Calculated properties

Formula; Case; Functional; Remark; Smallest-magnitude principal value of the ⁶¹Ni hyperfine tensor [MHz]; Principal component of A(⁶¹Ni) with the second-largest absolute value [MHz]; Principal component of A(⁶¹Ni) with the largest absolute value [MHz]; Core spin-polarization part of the ⁶¹Ni Fermi contact interaction [MHz]
α-Al₂O₃; Ni(Al), charge -1, spin 1, about C3 symmetry, nucleus: Ni with 6 O at 1.98 to 2.07 Å, part of the defect and with the most spin; HSE06 hybrid DFT; "transition-metal guests' couplings missed their lab check; much of the isotropic part may be the PAW potential's error; the orbital term is left out, and may be large"; 71.0; 71.0; 78.3; 84.9